DFT results

We ran HSE06 ΔSCF on r2SCAN+rVV10 geometries on a Mg atom (in C5H5Mg; bonded to 2 C, and to 3 N and Si of the surface) of reacted MgCp2 (split into C5H5Mg (on N and Si) and C5H5 (on Si)) on clean β-Si3N4(0001) slab (surface concentration Γ = 0.67 nm⁻²) (remark: its lab check passed, but had no case like this; the surface is metastable, as it has a lower form; its calibration, in a metal, may not carry over; other products may be lower) and found that its EB(Mg 2p3/2) (adsorbate-free surface E_vac = 0, calibrated to one experimental line) is 56.23 eV.